- Rb5Cl2F3 [C2/m]: r2SCAN+rVV10 Rb 4p electron count per atom (filled states) 6.0, VBM-referenced center of mass of the occupied Rb 4p partial DOS -7.94 eV, Cl 3p electron count per atom (filled states) 5.8, VBM-referenced center of mass of the occupied Cl 3p partial DOS -0.34 eV, F 2p electron count per atom (filled states) 5.9, VBM-referenced center of mass of the occupied F 2p partial DOS -0.72 eV
- Sc5ZrSn3 [P63/mcm]: r2SCAN meta-GGA Sc 3d electron count per atom (filled states) 1.9, occupied Sc 3d band center relative to the Fermi level -1.55 eV, Zr 4d electron count per atom (filled states) 3.2, occupied Zr 4d band center relative to the Fermi level -1.39 eV, Sn 5s electron count per atom (filled states) 1.4, occupied Sn 5s band center relative to the Fermi level -7.97 eV
- MgPd2Si2 [Fmmm]: r2SCAN meta-GGA Pd 4d electron count per atom (filled states) 9.3, occupied Pd 4d band center relative to the Fermi level -4.32 eV, Si 3p electron count per atom (filled states) 3.1, occupied Si 3p band center relative to the Fermi level -4.12 eV
- Ga6NiBa [P4/mmm]: r2SCAN meta-GGA Ba 5p electron count per atom (filled states) 5.9, occupied Ba 5p band center relative to the Fermi level -13.40 eV, Ni 3d electron count per atom (filled states) 8.9, occupied Ni 3d band center relative to the Fermi level -1.90 eV, Ga 4s electron count per atom (filled states) 1.1, occupied Ga 4s band center relative to the Fermi level -6.50 eV
- TiPuCl6 [C2/m]: r2SCAN+U+rVV10 Pu 6d electron count per atom (filled states) 1.8, Pu 5f electron count per atom (filled states) 5.3, VBM-referenced center of mass of the occupied Pu 5f partial DOS -0.69 eV, Ti 3d electron count per atom (filled states) 2.4, VBM-referenced center of mass of the occupied Ti 3d partial DOS -3.18 eV, Cl 3p electron count per atom (filled states) 5.4
- IrI4 (iridium tetraiodide) [C2/m]: r2SCAN+rVV10 Ir 5d electron count per atom (filled states) 7.8, VBM-referenced center of mass of the occupied Ir 5d partial DOS -2.56 eV, I 5p electron count per atom (filled states) 5.0, VBM-referenced center of mass of the occupied I 5p partial DOS -2.71 eV
- Mo5V6As [Immm]: r2SCAN meta-GGA V 3d electron count per atom (filled states) 3.9, occupied V 3d band center relative to the Fermi level -1.85 eV, Mo 4d electron count per atom (filled states) 5.4, occupied Mo 4d band center relative to the Fermi level -2.35 eV, As 4s electron count per atom (filled states) 1.6, occupied As 4s band center relative to the Fermi level -12.63 eV
- TiMoCr4 [F-43m]: r2SCAN meta-GGA Ti 3d electron count per atom (filled states) 2.7, occupied Ti 3d band center relative to the Fermi level -2.00 eV, Mo 4d electron count per atom (filled states) 5.2, occupied Mo 4d band center relative to the Fermi level -2.55 eV, Cr 3d electron count per atom (filled states) 5.2, occupied Cr 3d band center relative to the Fermi level -2.24 eV
- Ta4PtSi [P4/mcc]: r2SCAN meta-GGA Ta 5d electron count per atom (filled states) 4.0, occupied Ta 5d band center relative to the Fermi level -2.36 eV, Pt 5d electron count per atom (filled states) 8.6, occupied Pt 5d band center relative to the Fermi level -4.91 eV, Si 3p electron count per atom (filled states) 3.0, occupied Si 3p band center relative to the Fermi level -4.38 eV
- MgBa2Sb2 [Cmc2_1]: r2SCAN+rVV10 Ba 5p electron count per atom (filled states) 6.0, VBM-referenced center of mass of the occupied Ba 5p partial DOS -13.39 eV, Sb 5s electron count per atom (filled states) 1.8, VBM-referenced center of mass of the occupied Sb 5s partial DOS -8.15 eV, Sb 5p electron count per atom (filled states) 4.9, VBM-referenced center of mass of the occupied Sb 5p partial DOS -1.26 eV
- B8O [C2/m]: r2SCAN meta-GGA B 2p electron count per atom (filled states) 2.1, VBM-referenced center of mass of the occupied B 2p partial DOS -4.47 eV, O 2p electron count per atom (filled states) 4.5, VBM-referenced center of mass of the occupied O 2p partial DOS -7.24 eV
- Ga5CuLa6 [Cmmm]: r2SCAN meta-GGA La 5d electron count per atom (filled states) 2.2, occupied La 5d band center relative to the Fermi level -1.86 eV, La 4f electron count per atom (filled states) 0.2, occupied La 4f band center relative to the Fermi level -1.01 eV, Cu 3d electron count per atom (filled states) 9.7, occupied Cu 3d band center relative to the Fermi level -2.68 eV
- Mg2TlNaF6 [P4/mmm]: r2SCAN meta-GGA Tl 6s electron count per atom (filled states) 1.9, VBM-referenced center of mass of the occupied Tl 6s partial DOS -2.07 eV, Tl 6p electron count per atom (filled states) 0.5, VBM-referenced center of mass of the occupied Tl 6p partial DOS -3.77 eV, F 2p electron count per atom (filled states) 5.8, VBM-referenced center of mass of the occupied F 2p partial DOS -3.24 eV
- Ga2Ag3Mg2 [C2/m]: r2SCAN meta-GGA Ag 4d electron count per atom (filled states) 9.8, occupied Ag 4d band center relative to the Fermi level -5.18 eV, Ga 4s electron count per atom (filled states) 1.4, occupied Ga 4s band center relative to the Fermi level -6.78 eV, Ga 4p electron count per atom (filled states) 3.2, occupied Ga 4p band center relative to the Fermi level -2.85 eV
- AuPtMgLa [R3m]: r2SCAN meta-GGA Au 5d electron count per atom (filled states) 9.6, occupied Au 5d band center relative to the Fermi level -5.17 eV
- Hf5P6 [C2/m]: r2SCAN meta-GGA Hf 5d electron count per atom (filled states) 3.0, P 3p electron count per atom (filled states) 3.8, occupied P 3p band center relative to the Fermi level -3.56 eV
- TcPaSiH2 [Cmcm]: r2SCAN meta-GGA Pa 6d electron count per atom (filled states) 3.1, occupied Pa 6d band center relative to the Fermi level -4.47 eV, Pa 5f electron count per atom (filled states) 1.8, occupied Pa 5f band center relative to the Fermi level -1.63 eV, Tc 4d electron count per atom (filled states) 6.2, occupied Tc 4d band center relative to the Fermi level -2.61 eV
- PtZn3Rb2F12 [R-3m]: r2SCAN meta-GGA Rb 4p electron count per atom (filled states) 6.0, VBM-referenced center of mass of the occupied Rb 4p partial DOS -9.18 eV, Zn 3d electron count per atom (filled states) 9.9, VBM-referenced center of mass of the occupied Zn 3d partial DOS -3.63 eV, Pt 5d electron count per atom (filled states) 7.4, VBM-referenced center of mass of the occupied Pt 5d partial DOS -4.06 eV
- CrTiO3(OH) [Pmc21]: r2SCAN+U H 1s electron count per atom (filled states) 0.3, VBM-referenced center of mass of the occupied H 1s partial DOS -7.54 eV
- YN5H27B3 [P6_3]: r2SCAN+rVV10 B 2p electron count per atom (filled states) 2.8, VBM-referenced center of mass of the occupied B 2p partial DOS -0.82 eV
- PtIr2La6 [P-31m]: r2SCAN meta-GGA La 5d electron count per atom (filled states) 2.0, occupied La 5d band center relative to the Fermi level -2.13 eV, La 4f electron count per atom (filled states) 0.2, occupied La 4f band center relative to the Fermi level -2.38 eV, Ir 5d electron count per atom (filled states) 8.0, occupied Ir 5d band center relative to the Fermi level -2.96 eV
- C26H24Cl2N8NiO10S2 [P-1]: r2SCAN+rVV10 Cl 3p electron count per atom (filled states) 1.4, VBM-referenced center of mass of the occupied Cl 3p partial DOS -8.25 eV
- C30H22N6 [P-1]: r2SCAN+rVV10 C 2p electron count per atom (filled states) 2.6, VBM-referenced center of mass of the occupied C 2p partial DOS -6.27 eV, H 1s electron count per atom (filled states) 0.6, VBM-referenced center of mass of the occupied H 1s partial DOS -7.34 eV, N 2p electron count per atom (filled states) 3.2, VBM-referenced center of mass of the occupied N 2p partial DOS -5.02 eV
- AlV7 [R-3m]: r2SCAN meta-GGA V 3d electron count per atom (filled states) 4.0, occupied V 3d band center relative to the Fermi level -1.49 eV, Al 3p electron count per atom (filled states) 2.7, occupied Al 3p band center relative to the Fermi level -2.92 eV
- YRbCs2Cl6 [Pmmn]: r2SCAN+rVV10 Cs 5p electron count per atom (filled states) 6.0, VBM-referenced center of mass of the occupied Cs 5p partial DOS -6.03 eV, Rb 4p electron count per atom (filled states) 6.0, VBM-referenced center of mass of the occupied Rb 4p partial DOS -8.20 eV, Y 4d electron count per atom (filled states) 1.6, Cl 3p electron count per atom (filled states) 5.6
- In3Pd2CoMg3 [P-62m]: r2SCAN meta-GGA In 5p electron count per atom (filled states) 2.7, occupied In 5p band center relative to the Fermi level -3.09 eV
- OsTl2K2O6 [C2/m]: r2SCAN meta-GGA K 3p electron count per atom (filled states) 5.9, VBM-referenced center of mass of the occupied K 3p partial DOS -12.68 eV, Tl 6s electron count per atom (filled states) 1.6, VBM-referenced center of mass of the occupied Tl 6s partial DOS -3.86 eV, Tl 6p electron count per atom (filled states) 0.6, VBM-referenced center of mass of the occupied Tl 6p partial DOS -2.98 eV
- Ni4Ti2ScGe4 [Immm]: r2SCAN meta-GGA Sc 3d electron count per atom (filled states) 2.0, occupied Sc 3d band center relative to the Fermi level -2.30 eV, Ti 3d electron count per atom (filled states) 2.9, occupied Ti 3d band center relative to the Fermi level -2.13 eV, Ni 3d electron count per atom (filled states) 8.9, occupied Ni 3d band center relative to the Fermi level -2.34 eV
- ZnScGaO4 [Imma]: r2SCAN meta-GGA Zn 3d electron count per atom (filled states) 9.9, VBM-referenced center of mass of the occupied Zn 3d partial DOS -4.01 eV, Sc 3d electron count per atom (filled states) 1.2, VBM-referenced center of mass of the occupied Sc 3d partial DOS -2.59 eV, Ga 4s electron count per atom (filled states) 0.5, VBM-referenced center of mass of the occupied Ga 4s partial DOS -5.37 eV
- InPtPdSc [F-43m]: r2SCAN meta-GGA In 5s electron count per atom (filled states) 1.2, occupied In 5s band center relative to the Fermi level -6.49 eV, In 5p electron count per atom (filled states) 2.4, occupied In 5p band center relative to the Fermi level -3.41 eV
- Ga9Ir2Y3 [Immm]: r2SCAN meta-GGA Ga 4p electron count per atom (filled states) 2.2, occupied Ga 4p band center relative to the Fermi level -3.94 eV
- Al3Pt2Y3 [Pnma]: r2SCAN meta-GGA Y 4d electron count per atom (filled states) 2.0, occupied Y 4d band center relative to the Fermi level -2.09 eV, Pt 5d electron count per atom (filled states) 9.0, occupied Pt 5d band center relative to the Fermi level -3.89 eV, Al 3p electron count per atom (filled states) 2.3, occupied Al 3p band center relative to the Fermi level -2.48 eV